Computed values

Formula & Case & Method & Smallest bond length between Ir of the adsorbate and Al of the surface [Å] & Shortest Ir-Ir bond length at the adsorbate/surface interface [Å] & Adsorbate Ir–N bond length [Å] & Longest carbon-nitrogen bond length in the adsorbate [Å] & Intra-adsorbate C–C bond length [Å] \\
\hline
Ir(Me-amd) adsorbed on Al/Ir-terminated IrAl(110) & Me-amd: N,N'-dimethylacetamidinate & rev-vdW-DF2 & 2.36 & 2.69 & 2.08 & 1.44 & 1.50 \\